First-principles data

formula	space group	case	functional	remark	result
In4TeSe2S	P3m1	-	PBE+D3(BJ)	-	G_H 13.86 GPa; E_VRH 35.68 GPa; C11 61.21 GPa; C12 20.70 GPa
beta-indium(II) selenide	-	sheet, 3 layers	r2SCAN+D3(BJ)-ATM	-	cleaving energy 0.22 J/m^2
wurtzite AlN	P63mc	(10-10) surface, 16.2 Å film	rSCAN	doubtful: it includes the strain energy of another functional's geometry	E_surf 2.43 J/m^2
AlB2N2P	No. 44	-	PBE+D3	doubtful: it includes the strain energy of another functional's geometry	formation energy from the elements -0.71 eV per atom
Na4Ta2NbBiO12	I4/mmm	-	PBE	doubtful	hole effective mass m_h* harmonically averaged over directions 1.856 m0
GaAlAs2	P2/m	Si substituting for As (next to 1 Al, 1 As and 2 Ga), 1 in 16	r2SCAN	-	lattice constant a 6.953 Å; b-axis length 4.022 Å; unit-cell edge length c 7.090 Å; average distance from the dopant site to its 4 nearest neighbors 2.412 Å; relative change in volume per atom -0.344 %
CdNaSb	No. 62	V_Na^0, 24-atom cell, from the pure elements	PET-OMat-S (machine-learned potential)	-	energy of formation 1.16 eV
TiAg2K2Te4	No. 132	-	LDA	doubtful	hole effective mass m_h* harmonically averaged over directions 0.431 m0